Calculated properties

formula & space group & case & functional & remark & result \\
\hline
Co2PdNi & I-4m2 & neutral Pd vacancy, 32-atom cell & DFT (PBEsol) & - & near-Fermi-level density of states (DOS, window half-width ≈ 0.4 eV) 1.181 states/eV per atom; spin polarization around the Fermi energy -70.35 %; total magnetic moment per cell 35.93 Bohr magnetons; max. atomic spin moment m$_{s}$ 1.877 Bohr magnetons \\
NbW$_{2}$S$_{3}$Te$_{3}$ & Cm & substitutional arsenic impurity at the sulfur site (site 2 of 3), 1 of 9 replaced & r2SCAN+rVV10 & - & near-Fermi-level density of states (DOS, window half-width ≈ 0.4 eV) 0.320 states/eV per atom \\
Ba$_{2}$PdAu$_{3}$Zn$_{4}$ & P$\bar{4}$m2 & - & MS1 & - & near-Fermi-level density of states (DOS, window half-width ≈ 0.4 eV) 0.448 states/eV per atom \\
IrCuZn$_{6}$ & Pmm2 & neutral vacant zinc site (site 2 of 4), 32 atoms per supercell & r2SCAN meta-GGA & - & mean outward NN displacement Δr around the defect -0.050 Å; max. displacement of host atoms 0.220 Å \\
Rb$_{2}$PdF$_{5}$ & P4/mmm & - & rev-vdW-DF2 & - & near-Fermi-level density of states (DOS, window half-width ≈ 0.4 eV) 0.085 states/eV per atom \\
BaPt$_{4}$B$_{4}$ (001) & I4/m & 5.3 Å thick film & r2SCAN meta-GGA & - & calculated energy band gap 0.0 eV \\
NaTi$_{5}$Se$_{8}$ & C2/m & - & rev-vdW-DF2 & - & near-Fermi-level density of states (DOS, window half-width ≈ 0.4 eV) 0.721 states/eV per atom \\
In3Au & Fm-3m & - & PET-OMAD-S (machine-learned potential) & - & highest phonon frequency at q = 0 for the cell used in the calculation 104.2 cm^-1 \\
GaN & P42/mnm & neutral Cu interstitial, 32-atom cell, Ga-rich & HSE06 hybrid DFT & doubtful: it includes the strain energy of another functional's geometry & E$_{f}$ 5.1 eV \\
Pt$_{2}$AgB (110) & P2$_{1}$/m & 12.5 Å thick film & AM05 & - & near-Fermi-level density of states (DOS, window half-width ≈ 0.2 eV) 0.305 states/eV per atom \\
Sr$_{3}$Al$_{2}$SnGe (100) & Imm2 & 10.8 Å thick film & r2SCAN+D3(BJ)-ATM & - & surface energy σ 1.0 J m-2 \\
NbAuAl (11$\bar{2}$0) & P$\bar{6}$m2 & 6.6 Å thick film & r2SCAN meta-GGA & - & surface energy σ 1.8 J m-2 \\